First-principles data

* InGa3Al2N6 (space group P-4m2): PET-OMAD-S (machine-learned potential) lowest Γ-point phonon frequency excluding acoustic modes (imaginary reported as negative) 87.93 cm^-1, average lattice thermal conductivity at 300 K 62.33 W m⁻¹ K⁻¹, phonon thermal conductivity κph in the plane normal to c at 300 K 75.55 W m⁻¹ K⁻¹, lattice thermal conductivity in the c direction at 300 K 35.89 W m⁻¹ K⁻¹, average lattice thermal conductivity of the isotopically pure crystal at 300 K 65.31 W m⁻¹ K⁻¹
* BaLaPd2Sb2 (space group P-3m1, no. 164): PET-OMat-S (machine-learned potential) bulk modulus 62 GPa
* Cd4Hg2Se2TeS3 (space group C2): HSE06 lowest Γ-point phonon frequency excluding acoustic modes (imaginary reported as negative) 22.22 cm^-1
* CdHg2ZnTe4 (space group Amm2, no. 38): Stillinger-Weber (force field) isotropic shear modulus μ (Hill approximation) 17.37 GPa, isotropic Young's modulus in the Voigt–Reuss–Hill (VRH) scheme 46.20 GPa, maximum phonon frequency at Γ (simulation cell) 253.2 cm^-1, E_mix (ref. Cd3ZnTe4 and Hg3ZnTe4, both Amm2) -0.030 meV per atom, νH 0.330, polycrystalline P-wave velocity 3.128 km s⁻¹
* K2SnH6 (space group Fm-3m): r2SCAN average volume per atom 15.4 Å^3/atom
* Sc2AlN3 (space group Pmmm, no. 47): r2SCAN lowest Γ-point phonon frequency excluding acoustic modes (imaginary reported as negative) 16.94 cm^-1
* KRhSe2 (space group R3m, no. 160), (0001) biaxial strain, ε = +1.5%: r2SCAN average volume per atom 23.4 Å^3/atom
* LaIn3Cu4O8 (space group R-3m, no. 166): vdW-DF calculated electronic band gap 0.99 eV
* Ca2MgS3 (space group P-3m1, no. 164): PBE0-1/3 calculated smallest direct gap 5.793 eV
* LuScB2O6 (space group R-3, no. 148): r2SCAN isotropic shear modulus μ (Hill approximation) 77.02 GPa, isotropic Young's modulus in the Voigt–Reuss–Hill (VRH) scheme 200.3 GPa, maximum phonon frequency at Γ (simulation cell) 1229 cm^-1, E_mix (ref. LuBO3 and ScBO3, both R-3c) -2.123 meV per atom, νH 0.300, polycrystalline P-wave velocity 7.171 km s⁻¹
* BaTeF6 (space group Fm-3m, no. 225): PBEsol E_form -2.79 eV atom⁻¹
* CaO2 (space group Pa-3): HSE06 (remark: without LO-TO splitting) highest phonon wavenumber at q = 0 (without LO–TO splitting) 955 cm^-1
* eta-Mn3N2: r2SCAN+rVV10 calculated electronic band gap 0.00 eV
* Ca4BiTe2Br (space group I4/mmm), at 1 GPa: PBEsol average volume per atom 30.2 Å^3/atom
* Ni5PtCo2 (space group I4/mmm, no. 139): PBEsol bulk modulus 235 GPa
* ordered Ga0.8Al0.2As (space group Imm2, no. 44): PBEsol calculated smallest direct gap 0.694 eV [expt.: Ga0.8Al0.2As (alloy, F-43m): band gap = 1.7 eV (film, host layers of quantum well solar cell)]